third activated complex of the reaction in which HBr splits the indium–arsenic bond of InCl2(H2O)-AsH2 (a cluster mimicking InAs) in aqueous solution, 3 further explicit waters, etchant at 1 mol/L, its parts already together, a path on which the metal first binds the new group; at this point: In-As breaks by B3LYP-D4/C-PCM → interatomic distance r(In-As) for the bond to the departing group 3.808 angstrom, modulus of the imaginary frequency ωi 65 cm⁻¹
second saddle point along the reaction path for In–As bond rupture by HCl in water-solvated In(OH)2(H2O)-AsH2 (cluster model for InAs), 3 further explicit waters, etchant at 1 mol/L, its parts already together, a path on which the metal first binds the new group; at this point: H transfer by B3LYP-D4/C-PCM → interatomic distance r(In-As) for the bond to the departing group 2.597 angstrom, modulus of the imaginary frequency ωi 952 cm⁻¹
third intermediate in the aqueous cleavage of the In-As bond of In(OH)2(H2O)-AsH2 (a cluster model of InAs) by acetic acid, 3 further explicit waters, etchant at 1 mol/L, a path on which the metal first binds the new group; at this point: with the bond whole and a new group other than water on the metal by B3LYP-D4/C-PCM → interatomic distance r(In-As) for the bond to the departing group 2.759 angstrom
third activated complex of the reaction in which HF splits the indium–arsenic bond of In(OH)2(H2O)-AsH2 (a cluster mimicking InAs) in aqueous solution, 3 further explicit waters, etchant at 1 mol/L, a path on which the metal first binds the new group; at this point: In-As breaks by B3LYP-D4/C-PCM → interatomic distance r(In-As) for the bond to the departing group 3.670 angstrom, modulus of the imaginary frequency ωi 49 cm⁻¹
third transition state in the aqueous oxidation of the In-As bond of In(OH)2(H2O)-AsH2 (a cluster model of InAs) by H2O2, 3 further explicit waters, etchant at 1 mol/L, multistep oxidation; at this point: In-As breaks by B3LYP-D4/C-PCM → interatomic distance r(In-As) for the bond to the departing group 3.592 angstrom, modulus of the imaginary frequency ωi 42 cm⁻¹
the third transition state in the aqueous cleavage of the In-As bond of In(OH)2(H2O)-AsH2 (a cluster model of InAs) by HF2⁻, 3 further explicit waters, etchant at 1 mol/L, a path on which the metal first binds the new group; at this point: In-F forms by B3LYP-D4/C-PCM → interatomic distance r(In-As) for the bond to the departing group 2.706 angstrom, modulus of the imaginary frequency ωi 76 cm⁻¹, r(In–F, forming) 3.162 angstrom, attack angle relative to the bond to the leaving group 73 degrees
TS1 (InCl2(H2O)-AsH2 + HBr, In–As cleavage, InAs cluster model, aq.), 3 further explicit waters, etchant at 1 mol/L, its parts already together, a path on which the metal first binds the new group; at this point: In-Br forms by B3LYP-D4/C-PCM → interatomic distance r(In-As) for the bond to the departing group 2.593 angstrom, modulus of the imaginary frequency ωi 44 cm⁻¹, r(In–Br, forming) 3.305 angstrom, attack angle relative to the bond to the leaving group 85 degrees
first intermediate (IM1) of the aqueous InCl2(H2O)-AsH2 + HF reaction (In–As cleavage, InAs cluster model), 3 further explicit waters, etchant at 1 mol/L, a path on which the metal first binds the new group; at this point: with the bond whole and a new group other than water on the metal by B3LYP-D4/C-PCM → interatomic distance r(In-As) for the bond to the departing group 2.591 angstrom, new In–F bond length 2.125 angstrom, angle subtended at the central atom by the added group and the leaving group 113 degrees
first intermediate (IM1) of the aqueous In(OH)2(H2O)-AsH2 + HBr reaction (In–As cleavage, InAs cluster model), 3 further explicit waters, etchant at 1 mol/L, its parts already together, a path on which the metal first binds the new group; at this point: with the bond whole and a new group other than water on the metal by B3LYP-D4/C-PCM → interatomic distance r(In-As) for the bond to the departing group 2.591 angstrom, new In–Br bond length 2.602 angstrom, angle subtended at the central atom by the added group and the leaving group 122 degrees
the first transition state in the aqueous cleavage of the In-As bond of In(OH)2(H2O)-AsH2 (a cluster model of InAs) by acetic acid, 3 further explicit waters, etchant at 1 mol/L, a path on which the metal first binds the new group; at this point: In-O forms by B3LYP-D4/C-PCM → interatomic distance r(In-As) for the bond to the departing group 2.578 angstrom, modulus of the imaginary frequency ωi 57 cm⁻¹, r(In–O, forming) 2.950 angstrom, attack angle relative to the bond to the leaving group 78 degrees
second intermediate in the aqueous cleavage of the In-As bond of In(OH)2(H2O)-AsH2 (a cluster model of InAs) by acetic acid, 3 further explicit waters, etchant at 1 mol/L, a path on which the metal first binds the new group; at this point: with the bond whole and a new group other than water on the metal by B3LYP-D4/C-PCM → interatomic distance r(In-As) for the bond to the departing group 2.760 angstrom
first transition state in the aqueous oxidation of the In-As bond of In(OH)2(H2O)-AsH2 (a cluster model of InAs) by HO2⁻, 3 further explicit waters, etchant at 1 mol/L, multistep oxidation; at this point: As-O forms and O-O breaks by B3LYP-D4/C-PCM → interatomic distance r(In-As) for the bond to the departing group 2.615 angstrom, modulus of the imaginary frequency ωi 535 cm⁻¹
the intermediate in the aqueous cleavage of the In-As bond of In(OH)2(H2O)-AsH2 (a cluster model of InAs) by acid hydrolysis with H3O⁺, 3 further explicit waters, etchant at 1 mol/L, hydrolysis; at this point: with the bond whole and no new group other than water on the metal by B3LYP-D4/C-PCM → interatomic distance r(In-As) for the bond to the departing group 2.645 angstrom
third intermediate in the aqueous oxidation of the In-As bond of In(OH)2(H2O)-AsH2 (a cluster model of InAs) by H2O2 with H3O⁺, 3 further explicit waters, etchant at 1 mol/L, its parts already together, multistep oxidation; at this point: with the bond whole and a new group other than water on the metal after the oxidant has split by B3LYP-D4/C-PCM → interatomic distance r(In-As) for the bond to the departing group 2.665 angstrom
first intermediate (IM1) of the aqueous InCl2(H2O)-AsH2 + HCl reaction (In–As cleavage, InAs cluster model), 3 further explicit waters, etchant at 1 mol/L, its parts already together, a path on which the metal first binds the new group; at this point: with the bond whole and a new group other than water on the metal by B3LYP-D4/C-PCM → interatomic distance r(In-As) for the bond to the departing group 2.598 angstrom
first intermediate (IM1) of the aqueous InCl2(H2O)-AsH2 + H3PO4 reaction (In–As cleavage, InAs cluster model), 3 further explicit waters, etchant at 1 mol/L, a path on which the metal first binds the new group; at this point: with the bond whole and a new group other than water on the metal by B3LYP-D4/C-PCM → interatomic distance r(In-As) for the bond to the departing group 2.587 angstrom
intermediate for In-As bond breaking in wet etching of InAs by aqueous OH⁻ (cluster model In(OH)2(H2O)-AsH2), 3 further explicit waters, etchant at 1 mol/L, hydrolysis; at this point: with the bond broken and no new group other than water on the metal by B3LYP-D4/C-PCM → interatomic distance r(In-As) for the bond to the departing group 4.134 angstrom
the second intermediate in the aqueous cleavage of the In-As bond of In(OH)2(H2O)-AsH2 (a cluster model of InAs) by HBr, 3 further explicit waters, etchant at 1 mol/L, its parts already together, a path on which the metal first binds the new group; at this point: with the bond whole and a new group other than water on the metal by B3LYP-D4/C-PCM → interatomic distance r(In-As) for the bond to the departing group 2.667 angstrom, new In–Br bond length 2.668 angstrom, angle subtended at the central atom by the added group and the leaving group 99 degrees